## GaInZnCd$_2$As$_2$Se$_2$S [#8]
DFT-r2SCAN results
density: 5.31 g/cm³
energy above competing phases: 46 meV/atom
cohesive energy: 2.88 eV/atom

## AlScB$_4$ [#65]
DFT-r2SCAN results
volume: 9.3 Å³ per atom

## MgAs$_2$Cl$_2$ [#166]
HSE06+D3 results
volume: 22.9 Å³ per atom

## NiWB [#189]
DFT-r2SCAN results
shear modulus: 177 GPa
Young's modulus: 450 GPa

## Ho$_2$SrTe$_3$ [#164]
DFT-r2SCAN results
density: 7.13 g/cm³
energy above competing phases: 35 meV/atom
states at Fermi level: 0.37 per eV per atom

## In$_2$Ba$_3$TlO$_3$ [#51]
DFT-r2SCAN results
density: 6.96 g/cm³
energy above competing phases: 101 meV/atom
cohesive energy: 4.15 eV/atom
states at Fermi level: 0.14 per eV per atom

## ZnGaAlGeN4 [I-4]
DFT-HSE06 results
theoretical least direct gap: 3.69 eV
density: 5.44 g/cm³
energy above competing phases: 11 meV/atom

## Zr3GaO [Cmcm]
DFT-r2SCAN results
formation energy: -1.50 eV per atom

## BiLa$_2$NaSeS [#164]
rev-vdW-DF2 results
volume: 29.8 Å³ per atom

## BiCuBa$_2$ [#225]
r2SCAN+rVV10 results
density: 6.43 g/cm³
cohesive energy: 3.38 eV/atom

## 3R-gallium selenide
ensemble Monte Carlo (on r2SCAN's valleys corrected by HSE06) results
drift velocity of electrons at 100 kV/cm: 0.68 10⁷ cm/s

## Bi$_{13}$Sb$_2$ [#164]
r2SCAN+rVV10 results
volume: 34.0 Å³ per atom

## FeMnSi$_2$ [#4]
DFT-r2SCAN results
net magnetic moment: 0.79 μB per atom

## NiCoB$_2$ [#38]
DFT-r2SCAN results
volume: 7.8 Å³ per atom

## CuBe4Si [F-43m], spin-orbit: if heavy
isotropic Eliashberg theory in r2SCAN results
superconducting temperature by isotropic Eliashberg theory in r2SCAN, with any correction for spin-orbit coupling: 4.7 K

## SrLa3LuSi3O13 [P21], (010) surface
DFT-r2SCAN results
surface energy: 0.91 J/m²